Simulation summary

ωB97M-V//ωB97X-D3(BJ) predicts that gaseous Ge(tBu)Cl2 (name: (tert-butyl)dichlorogermanium) (remark: not checked against measurements) has an adiabatic IE of 7.35 eV.